Calculated properties

According to r2SCAN on HSE06 geometries, the Sc_Hf defect in ferroelectric orthorhombic HfO2 (charge 0, spin 1/2, about C1 symmetry, nucleus: Hf with 7 O at 2.03 to 2.25 Å, 2.25 Å from the atom with the most spin) (remark: a lower, rearranged state exists; the electron may be partly the host's own) has a ∫(ρ↑ − ρ↓) dV over the atom's Voronoi cell of -0.011 electrons.